Simulation summary

Cr on Pt's site in free-standing monolayer 1T-PtSe2 by HSE06 (remark: such sites, shapes and spins missed their lab check) -> distance from the Cr atom to its nearest neighbour, Se (charge 0) 2.54 Å, Bader charge of the Cr atom (charge 0) 1.24 e, net spin moment (charge -1) 3 μB, distance from the Cr atom to its nearest neighbour, Se (charge -1) 2.55 Å, Bader charge of the Cr atom (charge -1) 1.27 e
wurtzite CdSe in P63mc, Cr on Cd's site by r2SCAN+rVV10 -> distance from the Cr atom to its nearest neighbour, Se (charge +1) 2.44 Å, displacement of the Cr atom from the lattice site (charge +1) 0.07 Å, distance from the Cr atom to its nearest neighbour, Se (charge 0) 2.52 Å, displacement of the Cr atom from the lattice site (charge 0) 0.03 Å
diarsenic triselenide in C2/m, No. 12, interstitial Cr atom (Crᵢ) by r2SCAN+rVV10 -> distance from the Cr atom to its nearest neighbour, Se (charge +3) 2.54 Å, distance from the Cr atom to its nearest neighbour, Se (charge +2) 2.57 Å, distance from the Cr atom to its nearest neighbour, As (charge -1) 2.44 Å
free-standing 2H-MoSe₂ monolayer with Cr at the Mo site by HSE06 (remark: such sites, shapes and spins missed their lab check) -> distance from the Cr atom to its nearest neighbour, Se (charge -2) 2.46 Å, Bader charge of the Cr atom (charge -2) 1.14 e